{"formula": "monoclinic W3Zr3N4", "sg": "C2, No. 5", "case": "neutral N vacancy (site 1 of 2), 30-atom host supercell", "xc": "HSE06", "N(E) within ~0.4 eV of EF [states/eV per atom]": 0.314}
{"formula": "trigonal Ti2ZrN3", "sg": "P-3m1, No. 164", "case": "Hf on the Zr site, 1 of 8 replaced", "xc": "PET-OMat-S (machine-learned potential)", "substitution energy [eV]": -0.1}
{"formula": "monoclinic Zn2Cu7Ca3", "sg": "C2/m, No. 12", "case": "neutral Cu vacancy (7-fold site), 36-atom host supercell", "xc": "LDA", "N(E) within ~0.4 eV of EF [states/eV per atom]": 0.463}
{"formula": "Hf4Ru7Si6", "sg": "Im-3m", "case": "neutral Ru vacancy (6-fold site), 34-atom cell, from the pure elements", "xc": "LAK", "remark": "doubtful: it includes the strain energy of another functional's geometry", "formation energy [eV]": 5.1}
{"formula": "rhombohedral ZnHg2MgTe4", "sg": "R3m, No. 160", "xc": "PBEsol", "calculated E_gap (HOMO-LUMO) [eV]": 0.000, "calculated largest Eg near the Fermi energy [eV]": 0.315}
{"formula": "trigonal Ba3SSe2", "sg": "P-3m1, No. 164", "case": "N on the S site, 1 of 4 replaced", "xc": "PBEsol", "M_tot per cell [μB]": 0.999, "maximum site-projected spin moment [μB]": 0.554}
{"formula": "Bi2Ni3Te2", "case": "slab model of the (001) surface, ~12 Å thick, indexed on the ordered crystal's axes", "xc": "HSE06", "WF [eV]": 4.4}
{"formula": "orthorhombic CoLuH3", "sg": "Cmcm, No. 63", "xc": "MACE-MPA-0 (machine-learned potential)", "B0 [GPa]": 119}
{"formula": "Mn5Co", "sg": "Cmmm", "case": "(100) surface, 3.5 Å film", "xc": "PBEsol", "γ_surf [J m⁻²]": 3.6}
{"formula": "Ta4IrRuAl6", "sg": "P-3m1", "xc": "r2SCAN", "cell volume per atom [Å3/atom]": 15}
{"formula": "monoclinic Ca2RhGeSn", "sg": "C2/m, No. 12", "xc": "PET-MAD-S 1.6 (machine-learned potential)", "remark": "without LO-TO splitting", "highest Γ-point phonon frequency [cm^-1]": 230}
{"formula": "Zr6InAl", "sg": "Pm-3", "case": "Hf substituting for Zr, 1 in 24", "xc": "PBEsol", "lattice parameter along the a axis [Å]": 5.525, "average distance from the dopant site to its 14 nearest neighbors [Å]": 3.205, "lattice volume change on a per-atom basis [%]": -0.108}
{"formula": "Ba2PdSe", "sg": "R-3m", "case": "neutral Ba vacancy, 28-atom cell", "xc": "PBEsol", "remark": "doubtful: the moment doesn't fit the electron count, so bands are partly filled on this k-mesh", "M_tot per cell [μB]": 1.232, "maximum site-projected spin moment [μB]": 0.120}
{"formula": "(110) orthorhombic Ni2Gd2Mg3 surface", "sg": "Cmmm, No. 65", "case": "t_film = 7.6 Å", "xc": "HISS", "WF [eV]": 3.3}
{"formula": "monoclinic Cu3Ag3RuCo", "sg": "P2/m, No. 10", "xc": "PBEsol", "average bond length from Co to its 12 closest atoms [Å]": 2.669, "average bond length from Ru to its 12 closest atoms [Å]": 2.674}
{"formula": "CuZnGaSe3", "sg": "Cm", "case": "Cd substituting for Zn, 1 in 6", "xc": "HSE06", "calculated largest Eg near the Fermi energy [eV]": 1.142, "calculated E_gap (HOMO-LUMO) [eV]": 1.142}
{"formula": "SrGeF", "case": "slab model of the (11-20) surface, thickness: approx. 8 Å, indexing: ordered cell, substitution: Pb for outermost Ge", "xc": "PBEsol", "electron affinity (EA) [eV]": 3.2}
{"formula": "orthorhombic Ag5Pt7", "sg": "Pmm2, No. 25", "case": "Zn on the Pt site (site 1 of 5), 1 of 21 replaced", "xc": "HSE06", "substitution energy [eV]": -1.1}
{"formula": "Ag2RbCl3", "case": "slab model of the (010) surface, thickness: approx. 8 Å, indexing: ordered cell, substitution: Au for outermost Ag", "xc": "HISS", "calculated bandgap [eV]": 2.7}
{"formula": "cubic PtIr7", "sg": "Fm-3m, No. 225", "case": "neutral Ir vacancy (next to 12 Ir), 32-atom host supercell", "xc": "PBEsol", "N(E) within ~0.4 eV of EF [states/eV per atom]": 1.094}
{"formula": "(11-20) trigonal AgCsTeCl6 surface", "sg": "P312, No. 149", "case": "t_film = 3.5 Å", "xc": "HISS", "remark": "doubtful: a missing or small moment may come from starting with too little spin, or none", "ionization energy [eV]": 6.7}
{"formula": "tetragonal Zn4Ba4N", "sg": "I4/mmm, No. 139", "case": "Sr on the Ba site, 1 of 16 replaced", "xc": "r2SCAN", "lattice parameter along the a axis [Å]": 7.894, "lattice parameter c [Å]": 8.650, "⟨dNN⟩ at the dopant site [Å]": 2.617, "lattice volume change on a per-atom basis [%]": -0.865}
{"formula": "RbReO4", "sg": "I41/a", "case": "(001) surface, 9.7 Å film", "xc": "HSE06", "ionization energy [eV]": 8.7}
{"formula": "AgIn4", "sg": "I4/mmm", "xc": "WC", "remark": "doubtful", "N(E) within ~0.2 eV of EF [states/eV per atom]": 0.379}